DFT results

With HSE06, we obtain for a (100) surface slab of Co2Sc2Zn (about 10 Å thick, orientation given in the ordered crystal's axes, with iron in place of the outermost cobalt) a D(E) averaged from about 0.2 eV below to about 0.2 eV above EF of 0.397 states/eV per atom, a spin polarization around the Fermi energy of 0.71 % and a maximum atom-resolved spin moment of 2.691 μ_B.

With HISS+SOC, we obtain for Cu2Mg3Y2 (space group Cmmm, orthorhombic) (remark: doubtful: it relaxed to a cell whose proportions differ from the given one's by over 8%) a calculated VBM–CBM gap of 0.00 eV.

Calculations on a neutral tantalum vacancy defect in Al4TaTi (space group I-4m2, tetragonal) (24-atom cell, chemical potentials of the pure elements) with PBEsol yield a formation enthalpy of 0.99 eV.

With r2SCAN, we obtain for the (100) surface of WMoC (space group Pca21) (12.1 Å film) a surface energy γ of 3.14 J m-2.

Calculations on calcium at the barium position in Ag2BaSn2 (space group I4/mmm, tetragonal) (on 1 of 5 sublattice sites) with PBEsol yield a substitution energy E_sub of 0.69 eV.

With PET-MAD-S 1.6 (machine-learned potential), we obtain for Au2Ag8Zn (space group C2/m) a polycrystalline shear modulus in the Voigt-Reuss-Hill approximation of 27.34 GPa, an E_Hill of 74.59 GPa, a ν (Hill average) of 0.364, a vL (polycrystal) of 3.316 km s⁻¹, a polycrystalline shear wave velocity of 1.534 km s⁻¹ and a Debye temperature from elastic constants of 199.4 K.

With PBEsol, we obtain for the (001) surface of In2NiY (space group Cmcm, orthorhombic) (film thickness 10.9 Å) a surface energy γ of 1.46 J m-2.

With LDA, we obtain for Cu3GaHf2 (space group Fmmm, orthorhombic) (remark: doubtful: it includes the strain energy of another functional's geometry) an enthalpy of formation of -0.25 eV per atom.

Calculations on a neutral indium vacancy defect (next to 11 In and 1 Sr) in In8Sr (space group I4/mmm, tetragonal) (27-atom host supercell) with HSE06 yield a D(E) averaged from about 0.4 eV below to about 0.4 eV above EF of 0.382 states/eV per atom.

Calculations on a neutral C interstitial in IrPd2Zn5 (space group I4/mmm) (32-atom cell) with r2SCAN yield a D(E) averaged from about 0.4 eV below to about 0.4 eV above EF of 0.273 states/eV per atom.

Calculations on the (111) surface of CeCl6Cs2 (space group Fm-3m, cubic) (film thickness 18.3 Å) with HISS yield a calculated VBM–CBM gap of 4.00 eV.

With PBEsol, we obtain for a neutral potassium vacancy defect in AuI4K (space group P21/c, monoclinic) (24-atom cell, chemical potentials of the pure elements) a formation enthalpy of 3.65 eV.

Calculations on Cd4MgO8Zn3 (space group P1, triclinic) with MACE-MPA-0 (machine-learned potential) yield an enthalpy of formation of -1.49 eV per atom.

Calculations on Mn2NbRu6Ta3 (space group I4mm, tetragonal) with MS-PBEl (remark: doubtful: it includes the strain energy of another functional's geometry) yield an energy of mixing ΔE_mix (reference states: Ta2MnRu3 and Nb2MnRu3, both in space group P4/mmm) of -0.432 meV/atom.

Calculations on arsenic at the silicon position in Lu5Si3 (space group P63/mcm, hexagonal) (16.7% As-doped) with r2SCAN yield a D(E) averaged from about 0.4 eV below to about 0.4 eV above EF of 0.482 states/eV per atom.

With HSE06, we obtain for a neutral silicon vacancy defect (next to 1 Mo, 1 Nb, 5 Si and 3 W) in MoNb2Si8W (space group Cmm2, orthorhombic) (36-atom cell, chemical potentials of the pure elements) (remark: doubtful: it includes the strain energy of another functional's geometry) a formation enthalpy of 3.37 eV.

With TM, we obtain for iodine at the tellurium position (site 6 of 7) in Mo3SeTe7V (space group P3m1, trigonal) (on 1 of 21 sublattice sites) (remark: doubtful: it includes the strain energy of another functional's geometry) a substitution energy E_sub of -0.06 eV.

Calculations on an isolated sheet of S4TeZr (space group P2/m, monoclinic) (1-layer-thick film) with r²SCAN+D3(BJ) (remark: doubtful) yield a reciprocal of the direction-averaged inverse hole effective mass of 0.313 m_0.

Calculations on a neutral cobalt vacancy defect in CoF3Fr (space group P63/mmc, hexagonal) (30-atom cell, chemical potentials of the pure elements) with r2SCAN (remark: doubtful: the run may have ended in a false, metastable or unconverged electronic or spin state) yield a formation enthalpy of 1.41 eV.

Calculations on the (10-10) surface of NiPRh (space group P-62m, hexagonal) (film thickness 10.2 Å) with r2SCAN yield a D(E) averaged from about 0.2 eV below to about 0.2 eV above EF of 0.608 states/eV per atom.

With PET-OMat-S (machine-learned potential), we obtain for CaHfIr (space group P4/nmm, tetragonal) a polycrystalline shear modulus in the Voigt-Reuss-Hill approximation of 21.54 GPa, an E_Hill of 58.43 GPa, an elastic constant C11 of 112.8 GPa, an elastic constant C12 of 71.48 GPa, an elastic constant C13 of 50.13 GPa and an elastic constant C33 of 71.62 GPa.

Calculations on the (010) surface of O4SiSr2 (space group Fddd, orthorhombic) (film thickness 7.6 Å) with vdW-DF-cx (remark: doubtful: it includes the strain energy of another functional's geometry) yield a surface energy γ of 1.48 J m-2.

With r2SCAN, we obtain for a neutral Zn-on-Cu antisite (14-fold site) in TaCu3Zn2 (space group P4/mmm) (24-atom cell) an average outward movement of the atoms coordinating the defect site of 0.023 Å and a largest atomic shift in the host crystal of 0.040 Å.

With r2SCAN, we obtain for iodine at the selenium position (next to 1 Cd and 3 Zn) in Cd3S2Se3Zn2 (space group Cm, monoclinic) (on 1 of 9 sublattice sites) a cell length a of 7.224 Å, a cell parameter along the b axis of 4.165 Å, a unit-cell edge length c of 17.34 Å, an average distance from the dopant site to its 4 nearest neighbors of 2.927 Å and a relative change in volume per atom of 3.581 %.